With DFT-PBEsol, we obtain for galena (PbS) in Fm-3m (biaxial ε∥ = +3%, (001) plane) an E_strain of 20.35 meV/atom and an average in-plane stress (tensile positive) of 3.954 GPa.

Calculations on Ag in Fm-3m (biaxial ε∥ = -3%, (001) plane) with WC (remark: doubtful) yield an E_strain of 8.065 meV/atom.

With PBE+D4, we obtain for CdCl2 in R-3m (+1.6% [11-20] uniaxial strain) an E_strain of 0.824 meV/atom and a σ_uniaxial (tensile > 0) of 0.641 GPa.

With DFT-PBE, we obtain for Mg3ZnO4 in I4/mmm (+3.6% biaxial strain in the (001) plane) an E_strain of 17.84 meV/atom and an average in-plane stress (tensile positive) of 7.788 GPa.

Calculations on 2H-SiC in P63mc (biaxial ε∥ = +1.6%, (11-20) plane) with MACE-MPA-0 (machine-learned potential) yield an E_strain of 8.769 meV/atom and an average in-plane stress (tensile positive) of 8.116 GPa.

Calculations on alpha-GeTe in R3m (-3% uniaxial strain along [1-100], other dimensions held) with DFT (r2SCAN) yield an E_strain of 8.242 meV/atom and a σ_uniaxial (tensile > 0) of -3.124 GPa.

With PET-MAD-S 1.6 (machine-learned potential), we obtain for 1T-TiLiS2 (biaxial ε∥ = -0.8%, (11-20) plane) an E_strain of 0.979 meV/atom and an average in-plane stress (tensile positive) of -1.235 GPa.

With PET-MAD-S 1.6 (machine-learned potential), we obtain for hexagonal La2O3 in P-3m1 (-0.5% uniaxial strain along [11-20]) an E_strain of 0.092 meV/atom and a σ_uniaxial (tensile > 0) of -0.325 GPa.

With MACE-MPA-0 (machine-learned potential), we obtain for ScAl2N3 in P3m1 (+2% uniaxial strain along [0001]) an E_strain of 3.593 meV/atom and a σ_uniaxial (tensile > 0) of 4.818 GPa.

Calculations on ordered Mg0.5Zn0.5O in P-6m2 (+2% [1-100] uniaxial strain) with DFT-PBE yield an E_strain of 1.336 meV/atom and a σ_uniaxial (tensile > 0) of 1.995 GPa.

Calculations on ordered Sn0.25Si0.75 in Fmm2 (biaxial ε∥ = +1%, (001) plane) with MACE-MPA-0 (machine-learned potential) yield an E_strain of 1.396 meV/atom and an average in-plane stress (tensile positive) of 0.876 GPa.

With DFT (LDA), we obtain for C in R-3m (+2.4% biaxial strain in the (0001) plane) an E_strain of 36.74 meV/atom and an average in-plane stress (tensile positive) of 27.11 GPa.

Calculations on zincblende BN (-1% [110] uniaxial strain) with PBE+D3(BJ) yield an E_strain of 1.762 meV/atom and a σ_uniaxial (tensile > 0) of -9.339 GPa.

With DFT (LDA), we obtain for wurtzite ZnTe in P63mc (+2.4% uniaxial strain along [0001]) an E_strain of 4.567 meV/atom and a σ_uniaxial (tensile > 0) of 2.230 GPa.

With Stillinger-Weber (force field), we obtain for zinc-blende CdSe in F-43m (+2.4% biaxial strain in the (111) plane) an E_strain of 10.85 meV/atom and an average in-plane stress (tensile positive) of 2.538 GPa.

With PET-OMAD-S (machine-learned potential), we obtain for ZnSiN2 in R-3m (biaxial ε∥ = +0.8%, (0001) plane) an E_strain of 2.199 meV/atom and an average in-plane stress (tensile positive) of 5.211 GPa.

Calculations on c-BP (-1.2% [111] uniaxial strain) with DFT-PBE yield an E_strain of 2.226 meV/atom and a σ_uniaxial (tensile > 0) of -4.940 GPa.

With DFT (r2SCAN), we obtain for zincblende AlP in F-43m (sheared by +2.4% between the [110] and [001] axes) an E_strain of 2.486 meV/atom and a shear stress component of 1.621 GPa.

Calculations on TiSiC2 in R3m (biaxial ε∥ = -1%, (0001) plane) with DFT-PBEsol yield an E_strain of 3.402 meV/atom and an average in-plane stress (tensile positive) of -4.232 GPa.

Calculations on GaSrGeH in P3m1 (under biaxial strain of +3% in the (0001) plane, other dimensions fixed) with MS2 yield an E_strain of 15.74 meV/atom and an average in-plane stress (tensile positive) of 4.443 GPa.

Calculations on wurtzite GaN in P63mc (biaxial ε∥ = +0.75%, (0001) plane) with GFN1-xTB (tight binding) yield an E_strain of 0.976 meV/atom and an average in-plane stress (tensile positive) of 1.583 GPa.

Calculations on ordered In0.5Al0.5P in P-4m2 (uniaxial ε_[100] = -3.6%, ε⊥ = 0) with DFT-PBE yield an E_strain of 13.02 meV/atom and a σ_uniaxial (tensile > 0) of -5.052 GPa.

Calculations on InSc2N3 in I4/mmm (biaxial ε∥ = -0.75%, (001) plane) with DFT-PBEsol yield an E_strain of 1.799 meV/atom and an average in-plane stress (tensile positive) of -3.125 GPa.

With PBE+D3(BJ), we obtain for ordered ZnS0.5Te0.5 in R3m (biaxial ε∥ = +1.5%, (0001) plane) an E_strain of 3.301 meV/atom and an average in-plane stress (tensile positive) of 1.682 GPa.